Computed values

formula & symmetry & system & functional & result \\
\hline
Rh3PtGa2 & P2/m & +2% biaxial strain in the (001) plane & TPSS & D(E) averaged from about 0.2 eV below to about 0.2 eV above E$_F$ 0.721 states/eV per atom \\
intermetallic Y$_3$RuZn$_2$ & P4/mmm, No. 123 & - & PBEsol & D(E) averaged from about 0.2 eV below to about 0.2 eV above E$_F$ 0.806 states/eV per atom; Voigt–Reuss–Hill shear modulus 36.54 GPa; E$_{VRH}$ 95.19 GPa; c$_{11}$ 131.5 GPa; c$_{12}$ 63.39 GPa; c$_{13}$ 59.93 GPa \\
strontium nickel ruthenium germanide SrNiRuGe$_2$ & I$\bar{4}$m2, No. 119 & - & LDA (VWN) & D(E) averaged from about 0.2 eV below to about 0.2 eV above E$_F$ 0.381 states/eV per atom \\
intermetallic NbNiSn & F$\bar{4}$3m, No. 216 & - & OFR2 & D(E) averaged from about 0.2 eV below to about 0.2 eV above E$_F$ 1.237 states/eV per atom; average Fermi velocity 2.262 10⁵ m/s \\
Sn$_5$C$_3$Ge$_2$ & I$\bar{4}$m2, No. 119 & - & HISS & D(E) averaged from about 0.2 eV below to about 0.2 eV above E$_F$ 0.043 states/eV per atom \\
intermetallic VNi$_5$ & Cmmm, No. 65 & - & PBEsol & D(E) averaged from about 0.2 eV below to about 0.2 eV above E$_F$ 1.097 states/eV per atom; Voigt–Reuss–Hill shear modulus 106.6 GPa; E$_{VRH}$ 278.2 GPa; isotropic Poisson ratio (VRH) 0.305; longitudinal acoustic velocity (polycrystalline average) 6.508 km s⁻¹; speed of sound (shear waves, polycrystal) 3.446 km s⁻¹ \\
intermetallic HfNi$_4$Cu & F$\bar{4}$3m, No. 216 & - & HISS+SOC & D(E) averaged from about 0.2 eV below to about 0.2 eV above E$_F$ 0.363 states/eV per atom \\
intermetallic WPt$_2$Cu & P4/mmm, No. 123 & biaxially strained by -0.75% in the (100) plane & HISS+SOC & D(E) averaged from about 0.2 eV below to about 0.2 eV above E$_F$ 0.273 states/eV per atom; average Fermi velocity 7.444 10⁵ m/s; energy relative to the unstrained structure 2.455 meV per atom; average of the two in-plane principal stresses (tension taken as positive) -3.828 GPa \\
intermetallic TiRuAl$_6$ & P4/mmm, No. 123 & - & rSCAN & D(E) averaged from about 0.2 eV below to about 0.2 eV above E$_F$ 0.373 states/eV per atom \\
intermetallic Mg$_2$TiCu & I4/mmm, No. 139 & in the Mg$_2$ZrCu lattice & PBEsol & D(E) averaged from about 0.2 eV below to about 0.2 eV above E$_F$ 0.642 states/eV per atom \\
AlB2-type ScB$_2$ & P6/mmm, No. 191 & ε_[0001] = -1.5%, uniaxial & HSE06 & D(E) averaged from about 0.2 eV below to about 0.2 eV above E$_F$ 0.213 states/eV per atom; average Fermi velocity 7.523 10⁵ m/s; energy relative to the unstrained structure 2.869 meV per atom; stress along the uniaxial loading direction (positive for tension) -6.213 GPa \\
intermetallic Nb$_3$Au & Pm$\bar{3}$n, No. 223 & biaxially strained by -1.5% in the (111) plane & r2SCAN+SOC & D(E) averaged from about 0.2 eV below to about 0.2 eV above E$_F$ 1.336 states/eV per atom; energy relative to the unstrained structure 4.926 meV per atom; average of the two in-plane principal stresses (tension taken as positive) -3.231 GPa \\